DFT results

crystal; system; theory; remark; result
NH2/H-terminated Si(100)-(2×1) (one of each per dimer, all NH2 on the same side of the dimer row); "reaction Si-H* + Ru(EtCp)2 → Si-Ru(EtCp)* + EtCpH (Ru(EtCp)2 = bis(ethylcyclopentadienyl)ruthenium) at a full inhibitor layer of butanethiol (bound by BuSH + NH2* → C4H9S* + NH3; 3.4 per nm²), surface cell area 1.18 nm², p = 10 Pa"; transition-state theory on HSE06-D3(BJ)//r²SCAN+rVV10; "not checked against measurements; with estimated vibrations"; "Arrhenius activation energy E_a with the adsorbed state as initial state, T = 250 °C 2.65 eV; log10 of the first-order rate constant for reaction of the adsorbed species, in s⁻¹, at 250 °C -14.5; log10(k_−1/s⁻¹) for the reverse step at 250 °C 10.4; log10 of the reactive sticking coefficient at 250 °C -27.1"
bare amorphous Al2O3; "reaction Ru(dmbd)(CO)3 → RuC9H10O3* (in which its C bonds to the surface's O; Ru(dmbd)(CO)3 = tricarbonyl(2,3-dimethylbutadiene)ruthenium), 1.11 nm² cell"; rev-vdW-DF2//r²SCAN+rVV10; "r2SCAN+rVV10 missed its lab check on barriers; one patch of a glass that a learned potential made"; "ΔE‡ (from the adsorbed state) 0.47 eV; transition-state level, with the zero of energy at the separated reactants -0.58 eV"
rutile SnO2(110) with 4.7 nm⁻² terminal OH and 4.7 nm⁻² bridging OH; reaction O-H* + MoF6 → O-MoF5* + HF, surface cell area 1.29 nm², p = 10 Pa; transition-state theory on HSE06-D3(BJ)//r²SCAN+rVV10; "not checked against measurements; other bonds change too; sensitive to the slab's thickness"; "activation energy from the local Arrhenius slope for gaseous product desorption at 250 °C 0.59 eV; base-10 logarithm of the product desorption rate constant in s⁻¹ at 250 °C 9.6"
bare W(110); "reaction HfCp(NMe2)3 → C11H22HfN3* + H* (by C-H scission; HfCp(NMe2)3 = (cyclopentadienyl)tris(dimethylamido)hafnium) at a full inhibitor layer of butanethiol (bound by BuSH → C4H9S* + ½ H2; 6.1 per nm²), 1.48 nm² cell, gas at 10 Pa"; transition-state theory on optB88-vdW//r²SCAN+rVV10; "not checked against measurements; from a constrained structure, not a true saddle; with estimated vibrations"; "Arrhenius activation energy E_a with the adsorbed state as initial state, T = 250 °C 8.62 eV; log10 of the first-order rate constant for reaction of the adsorbed species, in s⁻¹, at 250 °C -74.9; log10 of the reactive sticking coefficient at 250 °C -88.1"
Cu2O(100) with 5.6 bridging OH per nm² (a model of copper's native oxide), carrying the product of O-H* + Mo(NtBu)2(NMe2)2 → O-Mo(NtBu)2(NMe2)* + HNMe2; H2 adsorbed, 1.43 nm² cell; transition-state theory on rev-vdW-DF2//r²SCAN+rVV10; not checked against measurements; base-10 logarithm of the rate constant for desorption of the intact molecule in s⁻¹ at 450 °C 13.2
wurtzite CoO(0001) with 5.7 bridging OH per nm² (a model of cobalt's native oxide); "reaction [C6H6N]* + Ru(tmm)(CO)3 → [C6H6N]Ru(tmm)(CO)2* + CO (Ru(tmm)(CO)3 = tricarbonyl(trimethylenemethane)ruthenium) at a full inhibitor layer of aniline (bound by aniline + OH* → C6H6N* + H2O; 3.6 per nm²), less one molecule per cell,, 1.40 nm² cell"; rev-vdW-DF2//r²SCAN+rVV10; "not checked against measurements; its electronic state is in doubt; other bonds change too; this method nearly closes the oxide's gap"; energy change of reaction from isolated reactants to adsorbed products 1.91 eV
bare TiN(100) surface; "reaction [I]* + Ru(EtCp)2 → EtCp* + [I]Ru(EtCp)* (Ru(EtCp)2 = bis(ethylcyclopentadienyl)ruthenium) at a full inhibitor layer of iodoethane (bound by EtI → C2H5* + I*; 1.7 per nm²), less one molecule per cell,, surface cell area 1.78 nm², p = 10 Pa"; transition-state theory on optB88-vdW//r²SCAN+rVV10; "not checked against measurements; with estimated vibrations"; "Arrhenius activation energy E_a with the adsorbed state as initial state, T = 250 °C 1.81 eV; log10 of the first-order rate constant for reaction of the adsorbed species, in s⁻¹, at 250 °C -3.9; log10(k_−1/s⁻¹) for the reverse step at 250 °C 5.9; log10 of the one-way (forward) rate per site in s⁻¹ at 250 °C, with no reverse reaction -4.1"
(0001) surface of β-Si3N4 bearing 6.0 chlorine atoms and 6.0 NH groups per square nanometer; reaction MoF6 → MoF5(Cl)* + F* (in which the surface's Si-Cl bond parts, with what it took from the surface in brackets), surface cell area 1.50 nm²; HSE06-D3(BJ)//r²SCAN+rVV10; "not checked against measurements; a product has no bond to the surface, and might desorb"; energy change of reaction from isolated reactants to adsorbed products -0.67 eV